DFT results

r2SCAN+rVV10 predicts that C4H12AgCsN2O8S4 (space group C2/c) has a per-atom electron population of the occupied Cs(5p) states of 6.0, a centre of gravity of the occupied Cs 5p states with respect to the top of the valence band of -6.60 eV, a per-atom electron population of the occupied Ag(4d) states of 9.8, a centre of gravity of the occupied Ag 4d states with respect to the top of the valence band of -1.69 eV, a per-atom electron population of the occupied C(2p) states of 3.4 and a centre of gravity of the occupied C 2p states with respect to the top of the valence band of -5.09 eV. DFT-r2SCAN gives Sc₂RuAg (space group P4/mmm, No. 123) a per-atom electron population of the occupied Sc(3d) states of 1.8, a centre of gravity of the occupied Sc 3d states with respect to the Fermi energy of -2.04 eV, a per-atom electron population of the occupied Ru(4d) states of 7.5, a centre of gravity of the occupied Ru 4d states with respect to the Fermi energy of -2.24 eV, a per-atom electron population of the occupied Ag(4d) states of 9.8 and a centre of gravity of the occupied Ag 4d states with respect to the Fermi energy of -5.42 eV. DFT-r2SCAN gives Y₃RhAg₂ (space group Cmmm, No. 65) a per-atom electron population of the occupied Y(4d) states of 2.1, a centre of gravity of the occupied Y 4d states with respect to the Fermi energy of -2.06 eV, a per-atom electron population of the occupied Rh(4d) states of 8.4, a centre of gravity of the occupied Rh 4d states with respect to the Fermi energy of -2.41 eV, a per-atom electron population of the occupied Ag(4d) states of 9.7 and a centre of gravity of the occupied Ag 4d states with respect to the Fermi energy of -5.31 eV. DFT-r2SCAN gives VCrAlC (space group P6̄m2, No. 187) a per-atom electron population of the occupied V(3d) states of 3.9, a centre of gravity of the occupied V 3d states with respect to the Fermi energy of -2.63 eV, a per-atom electron population of the occupied Cr(3d) states of 5.1, a centre of gravity of the occupied Cr 3d states with respect to the Fermi energy of -2.68 eV, a per-atom electron population of the occupied Al(3p) states of 2.3 and a centre of gravity of the occupied Al 3p states with respect to the Fermi energy of -3.62 eV. DFT-r2SCAN gives Ca₂NiIr₃Sb₄ (space group P4̄m2, No. 115) a per-atom electron population of the occupied Ni(3d) states of 9.0, a centre of gravity of the occupied Ni 3d states with respect to the Fermi energy of -1.71 eV, a per-atom electron population of the occupied Ir(5d) states of 8.4, a centre of gravity of the occupied Ir 5d states with respect to the Fermi energy of -2.96 eV, a per-atom electron population of the occupied Sb(5s) states of 1.6 and a centre of gravity of the occupied Sb 5s states with respect to the Fermi energy of -10.40 eV. DFT-r2SCAN gives YFeCuSi2 (space group I-4m2) a per-atom electron population of the occupied Y(4d) states of 2.3, a centre of gravity of the occupied Y 4d states with respect to the Fermi energy of -2.79 eV, a per-atom electron population of the occupied Fe(3d) states of 6.9, a centre of gravity of the occupied Fe 3d states with respect to the Fermi energy of -2.24 eV, a per-atom electron population of the occupied Cu(3d) states of 9.7 and a centre of gravity of the occupied Cu 3d states with respect to the Fermi energy of -3.97 eV. r2SCAN+rVV10 predicts that Rb₂Tl₂PbCl₆ (space group C2/m, No. 12) has a per-atom electron population of the occupied Rb(4p) states of 6.0, a centre of gravity of the occupied Rb 4p states with respect to the top of the valence band of -9.40 eV, a per-atom electron population of the occupied Tl(6s) states of 1.9, a centre of gravity of the occupied Tl 6s states with respect to the top of the valence band of -3.28 eV, a per-atom electron population of the occupied Tl(6p) states of 0.7 and a per-atom electron population of the occupied Pb(6s) states of 2.0. r2SCAN+U gives Cs3Rb2PuF9 (space group P-3m1) a per-atom electron population of the occupied Pu(5f) states of 4.6, a centre of gravity of the occupied Pu 5f states with respect to the top of the valence band of -1.17 eV, a per-atom electron population of the occupied F(2p) states of 5.7 and a centre of gravity of the occupied F 2p states with respect to the top of the valence band of -2.19 eV. DFT-r2SCAN gives BaAgAlSn₂ (space group I4̄m2, No. 119) a per-atom electron population of the occupied Ba(5p) states of 6.0, a centre of gravity of the occupied Ba 5p states with respect to the Fermi energy of -14.22 eV, a per-atom electron population of the occupied Ag(4d) states of 9.8, a centre of gravity of the occupied Ag 4d states with respect to the Fermi energy of -5.21 eV, a per-atom electron population of the occupied Al(3p) states of 2.2 and a centre of gravity of the occupied Al 3p states with respect to the Fermi energy of -3.96 eV. DFT-r2SCAN predicts that Sc₁₂Pd₆Bi (space group Im3̄, No. 204) has a per-atom electron population of the occupied Bi(6p) states of 4.1 and a centre of gravity of the occupied Bi 6p states with respect to the Fermi energy of -3.55 eV. DFT-r2SCAN gives La₂ScZrAs₄ (space group P2/m, No. 10) a per-atom electron population of the occupied As(4s) states of 1.5, a centre of gravity of the occupied As 4s states with respect to the Fermi energy of -10.77 eV, a per-atom electron population of the occupied As(4p) states of 3.8 and a centre of gravity of the occupied As 4p states with respect to the Fermi energy of -2.80 eV. DFT-r2SCAN gives Y₃ZnIn₃Ge₂ (space group P6̄2m, No. 189) a per-atom electron population of the occupied Y(4d) states of 2.2, a centre of gravity of the occupied Y 4d states with respect to the Fermi energy of -2.44 eV, a per-atom electron population of the occupied Zn(3d) states of 9.9, a centre of gravity of the occupied Zn 3d states with respect to the Fermi energy of -8.10 eV, a per-atom electron population of the occupied In(5s) states of 1.1 and a centre of gravity of the occupied In 5s states with respect to the Fermi energy of -6.16 eV. DFT-r2SCAN predicts that CrPd₁₂Cu₆ (space group R3̄, No. 148) has a per-atom electron population of the occupied Cr(3d) states of 4.8, a centre of gravity of the occupied Cr 3d states with respect to the Fermi energy of -1.77 eV, a per-atom electron population of the occupied Pd(4d) states of 9.4, a centre of gravity of the occupied Pd 4d states with respect to the Fermi energy of -2.66 eV, a per-atom electron population of the occupied Cu(3d) states of 9.8 and a centre of gravity of the occupied Cu 3d states with respect to the Fermi energy of -2.09 eV. DFT-r2SCAN predicts that Ca2Pd2GaAl (space group Ibam) has a per-atom electron population of the occupied Pd(4d) states of 9.5, a centre of gravity of the occupied Pd 4d states with respect to the Fermi energy of -3.50 eV, a per-atom electron population of the occupied Ga(4s) states of 1.3, a centre of gravity of the occupied Ga 4s states with respect to the Fermi energy of -6.34 eV, a per-atom electron population of the occupied Ga(4p) states of 2.4 and a centre of gravity of the occupied Ga 4p states with respect to the Fermi energy of -3.02 eV. DFT-r2SCAN gives V₆GaSi (space group Pm3̄, No. 200) a per-atom electron population of the occupied V(3d) states of 4.0, a centre of gravity of the occupied V 3d states with respect to the Fermi energy of -1.50 eV, a per-atom electron population of the occupied Ga(4s) states of 1.2, a centre of gravity of the occupied Ga 4s states with respect to the Fermi energy of -7.34 eV, a per-atom electron population of the occupied Ga(4p) states of 2.7 and a centre of gravity of the occupied Ga 4p states with respect to the Fermi energy of -2.82 eV. DFT-r2SCAN predicts that BaMg₂Al (space group Cmcm, No. 63) has a per-atom electron population of the occupied Ba(5p) states of 6.0, a centre of gravity of the occupied Ba 5p states with respect to the Fermi energy of -13.93 eV, a per-atom electron population of the occupied Al(3p) states of 3.7 and a centre of gravity of the occupied Al 3p states with respect to the Fermi energy of -1.53 eV. DFT-r2SCAN gives Sc4Ni2GaGe4 (space group C2/m) a per-atom electron population of the occupied Sc(3d) states of 1.9, a centre of gravity of the occupied Sc 3d states with respect to the Fermi energy of -2.11 eV, a per-atom electron population of the occupied Ni(3d) states of 8.9, a centre of gravity of the occupied Ni 3d states with respect to the Fermi energy of -2.11 eV, a per-atom electron population of the occupied Ga(4s) states of 1.1 and a centre of gravity of the occupied Ga 4s states with respect to the Fermi energy of -6.76 eV. r2SCAN+rVV10 gives Sr₂ZnBi₂ (space group Pbcm, No. 57) a per-atom electron population of the occupied Zn(3d) states of 10, a centre of gravity of the occupied Zn 3d states with respect to the top of the valence band of -7.86 eV, a per-atom electron population of the occupied Bi(6s) states of 1.8, a centre of gravity of the occupied Bi 6s states with respect to the top of the valence band of -10.87 eV, a per-atom electron population of the occupied Bi(6p) states of 4.7 and a centre of gravity of the occupied Bi 6p states with respect to the top of the valence band of -2.06 eV. DFT-r2SCAN gives La₂O(CN₂)₂ (space group C2/c, No. 15) a per-atom electron population of the occupied O(2p) states of 4.8, a centre of gravity of the occupied O 2p states with respect to the top of the valence band of -1.84 eV, a per-atom electron population of the occupied N(2p) states of 3.8 and a centre of gravity of the occupied N 2p states with respect to the top of the valence band of -2.92 eV. DFT-r2SCAN predicts that V₃Rh₂Ir (space group Ima2, No. 46) has a per-atom electron population of the occupied V(3d) states of 3.8, a centre of gravity of the occupied V 3d states with respect to the Fermi energy of -2.35 eV, a per-atom electron population of the occupied Rh(4d) states of 8.2, a centre of gravity of the occupied Rh 4d states with respect to the Fermi energy of -3.50 eV, a per-atom electron population of the occupied Ir(5d) states of 7.9 and a centre of gravity of the occupied Ir 5d states with respect to the Fermi energy of -3.90 eV. r2SCAN+rVV10 predicts that SnSO4 (space group P-1) has a per-atom electron population of the occupied Sn(5s) states of 1.8, a centre of gravity of the occupied Sn 5s states with respect to the top of the valence band of -3.28 eV, a per-atom electron population of the occupied Sn(5p) states of 1.0, a centre of gravity of the occupied Sn 5p states with respect to the top of the valence band of -4.52 eV, a per-atom electron population of the occupied S(3p) states of 1.2 and a centre of gravity of the occupied S 3p states with respect to the top of the valence band of -7.26 eV. DFT-r2SCAN predicts that V₂RhC (space group R3m, No. 160) has a per-atom electron population of the occupied V(3d) states of 3.8, a centre of gravity of the occupied V 3d states with respect to the Fermi energy of -2.73 eV, a per-atom electron population of the occupied Rh(4d) states of 8.2, a centre of gravity of the occupied Rh 4d states with respect to the Fermi energy of -2.94 eV, a per-atom electron population of the occupied C(2p) states of 3.3 and a centre of gravity of the occupied C 2p states with respect to the Fermi energy of -4.75 eV. DFT-r2SCAN gives Ti₄GeSiC₂ (space group P6̄m2, No. 187) a per-atom electron population of the occupied Ti(3d) states of 2.9, a centre of gravity of the occupied Ti 3d states with respect to the Fermi energy of -2.67 eV, a per-atom electron population of the occupied Ge(4s) states of 1.5, a centre of gravity of the occupied Ge 4s states with respect to the Fermi energy of -8.77 eV, a per-atom electron population of the occupied Ge(4p) states of 2.9 and a centre of gravity of the occupied Ge 4p states with respect to the Fermi energy of -3.28 eV. r2SCAN+U predicts that lithium vanadyl phosphate (space group Pnma, No. 62) has a per-atom electron population of the occupied V(3d) states of 3.0, a centre of gravity of the occupied V 3d states with respect to the top of the valence band of -3.49 eV, a per-atom electron population of the occupied P(3p) states of 1.0, a centre of gravity of the occupied P 3p states with respect to the top of the valence band of -6.37 eV, a per-atom electron population of the occupied O(2p) states of 5.0 and a centre of gravity of the occupied O 2p states with respect to the top of the valence band of -4.01 eV.